First-principles data

Hf2Si (dihafnium silicide) (R-3m, no. 166) by rev-vdW-DF2 => volume 21 Å³/atom
GeSi4C5 (R3m, no. 160) by PET-OMat-S (machine-learned potential) => volume 11 Å³/atom